Computed values

r²SCAN+rVV10//rev-vdW-DF2 predicts that the reaction Rh(acac)(cod)* → Rh(acac)* + cod* on Rh(211) precovered with 7.9 O per nm² (1.78 nm² cell, acac: acetylacetonate, cod: 1,5-cyclooctadiene) (remark: the same calculation in rev-vdW-DF2 missed its lab check on clean surfaces' barriers; the surface itself rearranges; DFT didn't follow the whole path; the slab's lower magnetic state isn't used) has an activation energy (E_a) relative to the adsorbed reactant state of 1.45 eV.
rev-vdW-DF2 gives Ir(100): cyclo[CCH(O)CH2CH2CCHCH2CH2]* → cyclo[CCCH2CH2CCH(O)CH2CH2]* + H* (remark: this method missed its lab check) an activation energy (E_a) relative to the adsorbed reactant state of 0.26 eV.
rev-vdW-DF2 predicts that the reaction RuCp2* → Ru(Cp)* + (Cp)* on Ru(0001) precovered with 3.8 CO per nm² (slab cell with a surface area of 1.59 nm²) (remark: this method missed its lab check on clean surfaces' barriers; the saddle is mainly another motion than the bond's breaking) has an activation energy (E_a) relative to the adsorbed reactant state of 1.33 eV.
RPBE//rev-vdW-DF2 gives the reaction MoCp2Cl2* → MoCpCl2* + (Cp)* on Mo(110) precovered with 9.1 NH per nm² (slab cell with a surface area of 1.75 nm²) (remark: the layer rearranges into a higher form than its reference, and a lower one may exist; an adsorbed state may be short-lived; the layer has a lower arrangement that the search missed; only an estimate, as no saddle converged; the reactant is unbound in this method, so this means little) an activation energy (E_a) relative to the adsorbed reactant state of 1.20 eV.